Formula	System	Theory	Remark	Segregation energy from a substitutional site in bulk Rh (negative if bound) [eV]
F segregated at the Σ9 (114)[11̄0] symmetric tilt grain boundary in fcc Rh	one Rh atom replaced by solute per 1.23 nm² of GB, 0.7 Å from the boundary plane	r²SCAN	this method missed its lab check	-0.87